First-principles data

- Rb2Au2ThSe4 in C2/m: r2SCAN+rVV10 convex hull distance ΔE_hull 53 meV/atom, cohesive energy E_c 4.14 eV atom⁻¹, crystal density 7.28 g/cm³, formation enthalpy with spin-orbit coupling -1.192 eV atom⁻¹
- auricupride (Cu3Au): r2SCAN partial DOS of Cu 3d states at E_F per eV and Cu atom 0.088, partial DOS of Au 5d states at E_F per eV and Au atom 0.081
- NaNbAs2O7 in P1: r2SCAN+SOC magnitude of the valence-band spin splitting 3 meV, conduction-band spin splitting 7 meV
- BaZnF6 in R-3m: r2SCAN E(VB) − E(VB−1) in the spin channel of the valence-band maximum 0.13 eV
- LiBi2MnO6 in R3: r2SCAN+U absolute value of the spin moment μ_S at the Mn site (SOC included) 2.53 μ_B
- La3RhIn3Si2 in P-62m: r2SCAN imaginary dielectric function ε_2 (interband only) at 0.5 eV 11, imaginary dielectric function ε_2 (interband only) at 0.75 eV 15, imaginary dielectric function ε_2 (interband only) at 1 eV 20, imaginary dielectric function ε_2 (interband only) at 1.25 eV 20, imaginary dielectric function ε_2 (interband only) at 1.5 eV 31, imaginary dielectric function ε_2 (interband only) at 2 eV 26
- Tb2CuB8O16 in P21/c: r2SCAN+U mean net atomic charge of Tb from Bader analysis 2.32 e, mean net atomic charge of Cu from Bader analysis 1.30 e, mean net atomic charge of B from Bader analysis 2.44 e, mean net atomic charge of O from Bader analysis -1.59 e
- La2O2(SO4) in I-42m: r2SCAN average volume per atom 14.9 Å³ per atom